{"formula": "trigonal BaNbVO₆", "sg": "No. 143", "xc": "r²SCAN", "distance to the next valence band [eV]": 0.13}